Simulation summary

When MgTiO₃ (magnesium metatitanate) in R3̄ (on the lattice of MgSnO3) is calculated with PBEsol (remark: doubtful), the CBM effective mass is 3.31 m_e.
We ran PBEsol on ordered Ga₀.₅Al₀.₅BN₂ in P3m1 and found that its N(E) within ~0.2 eV of EF is 0.164 states/eV per atom.
When Ti₂TaVO₈ in Cmm2 is calculated with PBE+U, the magnetic moment per atom is 0.2 μ_B/atom.
We ran HSE03 on FeBr₃ (ferric bromide) in R3̄ (+1.2% biaxial strain in the (0001) plane) and found that its magnetic moment per atom is 0.0 μ_B/atom.